{"compound": "GaN (gallium nitride)", "system": "vacant nitrogen site adjacent to a manganese atom occupying a gallium lattice site (VN–MnGa), charge +2, spin 3/2, about Cs symmetry, nucleus: Ga with 4 N at 1.93 to 1.98 Å, 3.08 Å from the atom with the most spin, mean of 2 alike", "method": "HSE06", "remark": "may be spin-contaminated; the isotropic part lacks core polarization", "isotropic ⁶⁹Ga hyperfine coupling a [MHz]": 14.6, "axial ⁶⁹Ga hyperfine coupling b (A∥ = a + 2b) [MHz]": 1.34}
{"compound": "GaAs (gallium arsenide)", "system": "oxygen atom occupying an arsenic lattice site adjacent to arsenic on the gallium site (OAs–AsGa), charge 0, spin 1/2, about C3v symmetry, nucleus: Ga with 4 As at 2.45 to 2.49 Å, 6.82 Å from the atom with the most spin, mean of 6 alike", "method": "HSE06", "remark": "this charge is never the stable one; the cell is far too small for this state; the isotropic part lacks core polarization", "isotropic ⁶⁹Ga hyperfine coupling a [MHz]": 118, "axial ⁶⁹Ga hyperfine coupling b (A∥ = a + 2b) [MHz]": 1.96}
{"compound": "beta-gallium oxide", "system": "zinc atom occupying a gallium lattice site adjacent to a tin atom occupying a gallium lattice site (ZnGa–SnGa), charge +1, spin 1/2, on the Ga site with 4 O at a mean 1.84 Å and the Ga site with 6 O at a mean 2.00 Å, about Cs symmetry, nucleus: Ga with 6 O at 1.92 to 2.08 Å, 2.05 Å from the atom with the most spin, mean of 2 alike", "method": "DD-PBE0 on HSE06 geometries", "remark": "the isotropic part lacks core polarization", "isotropic ⁶⁹Ga hyperfine coupling a [MHz]": -49.9, "axial ⁶⁹Ga hyperfine coupling b (A∥ = a + 2b) [MHz]": -0.61}
{"compound": "GaP (gallium phosphide)", "system": "gallium on the phosphorus site (GaP), charge -1, spin 1/2, about Cs symmetry, nucleus: Ga with 1 Ga at 2.36 Å and 3 P at 2.36 to 2.40 Å, 2.36 Å from the atom with the most spin, mean of 2 alike", "method": "PBEsol on HSE06 geometries", "remark": "the isotropic part lacks core polarization", "isotropic ⁶⁹Ga hyperfine coupling a [MHz]": 63.6, "axial ⁶⁹Ga hyperfine coupling b (A∥ = a + 2b) [MHz]": 9.35}